First-principles data

rocksalt MgSe, bromine incorporated on the selenium sublattice; r²SCAN with HSE06 band edges (remark: further charges may be stable); E(+/0) - E_VBM 2.64 eV; E_CBM - E(+/0) 0.01 eV
CuGePS [R3m], antimony incorporated on the germanium sublattice; r²SCAN with HSE06 band edges; E(+/0) - E_VBM 0.40 eV; E_CBM - E(+/0) 0.24 eV
Li₂CdSnS₄ [Pmn2₁], vacancy on the lithium sublattice; DD-RSH-CAM (remark: further charges may be stable); E(3+/+) - E_VBM 0.93 eV; E_CBM - E(3+/+) 2.97 eV; E(+/0) - E_VBM 1.07 eV; E_CBM - E(+/0) 2.83 eV; E(0/-) - E_VBM 1.12 eV; E_CBM - E(0/-) 2.78 eV
Mg₄TiN₄ [P-1], lithium incorporated on the magnesium sublattice, Wyck. 2i, x/a = 0.24, y/b = 0.98, z/c = 0.09; r²SCAN with HSE06 band edges (remark: further charges may be stable); E(0/-) - E_VBM 0.75 eV; E_CBM - E(0/-) 2.03 eV
B1 CaSe, bromine incorporated on the selenium sublattice; HSE06 hybrid DFT; E(+/0) - E_VBM 2.92 eV; E_CBM - E(+/0) 0.05 eV
CuTiPSe₅ [P-1], titanium self-interstitial; HSE06 hybrid DFT; E(3+/2+) - E_VBM 0.13 eV; E_CBM - E(3+/2+) 0.81 eV
AlVO4 [P-1], interstitial O; r²SCAN with HSE06 band edges; E(3+/2+) - E_VBM 0.22 eV; E_CBM - E(3+/2+) 4.50 eV; E(2+/+) - E_VBM 0.53 eV; E_CBM - E(2+/+) 4.19 eV; E(+/0) - E_VBM 1.18 eV; E_CBM - E(+/0) 3.54 eV
KScO₂ [R-3m], carbon incorporated on the oxygen sublattice; r²SCAN with HSE06 band edges (remark: further charges may be stable); E(4+/0) - E_VBM 2.27 eV; E_CBM - E(4+/0) 3.10 eV; E(0/-) - E_VBM 3.25 eV; E_CBM - E(0/-) 2.12 eV; E(-/2-) - E_VBM 3.85 eV; E_CBM - E(-/2-) 1.51 eV